Calculated properties

gas-phase reaction Ta(SiMe3)F4 → TaF4 + SiMe3 | PBE0-D3(BJ) | interatomic distance from tantalum to the silicon atom of the leaving ligand in the reactant 2.653 Å | summed Wiberg-Mayer bond order to the departing ligand 0.85 | relaxed force constant of the bond that breaks 131 N/m | Σq_Bader over the atoms of the leaving ligand, reactant state 0.16 e | bond snapping energy (electronic, unrelaxed fragments) 267 kJ mol⁻¹